{"compound": "tetragonal LiMgIn3As4", "space_group": "#115", "method": "HSE06 hybrid DFT", "theoretical direct gap E_g^dir [eV]": 0.78}